Simulation summary

Compound, Space group, Functional, Mean atomic volume [Å³ per atom]
MgScAlSe₄, P4₁22, DFT (r2SCAN), 23